Calculated properties

Sc$_5$As$_4$Se(010) slab (space group Immm, orthorhombic), film 5.4 angstroms in thickness; r2SCAN meta-GGA; surface energy 0.71 J/m2
SrGa$_2$Si$_2$(11$\bar{2}$0) slab (space group P$\bar{3}$m1, trigonal), film 4.2 angstroms in thickness; DFT-LDA (remark: doubtful: it includes the strain energy of another functional's geometry); surface energy 0.88 J/m2
K$_2$PbSnAs$_2$(11$\bar{2}$0) slab (space group P3m1, trigonal), film 6.3 angstroms in thickness; r2SCAN+rVV10+SOC (remark: doubtful: it includes the strain energy of another functional's geometry); surface energy 0.47 J/m2
La$_3$Au$_2$Si$_4$(010) slab (space group C2/m, monoclinic), film 8.5 angstroms in thickness; BEEF-vdW (remark: doubtful: it includes the strain energy of another functional's geometry); surface energy 1.14 J/m2
BaCuSi(100) slab (space group P4/nmm, tetragonal), film 10.4 angstroms in thickness; r2SCAN meta-GGA; surface energy 0.73 J/m2
Sc3PdGa2 (space group P4/mmm), (101) surface, 9.4 Å film; DFT (PBEsol); surface energy 1.64 J/m2
Au$_2$AgIn(100) slab (space group I$\bar{4}$m2, tetragonal), film 8.2 angstroms in thickness; DFT (PBEsol); surface energy 1.06 J/m2
Rh$_2$B(010) slab (space group Pnma, orthorhombic), film 5.7 angstroms in thickness; DFT (PBEsol); surface energy 2.33 J/m2